r²SCAN predicts that 7 S atoms per nm² between two hcp Ru(0001) crystals (stack order bottom → top, close-packed rows ∥) (remark: an idealized interface; a lower structure may exist) has a net charge per unit area of the S from Bader analysis of -3.8 e/nm².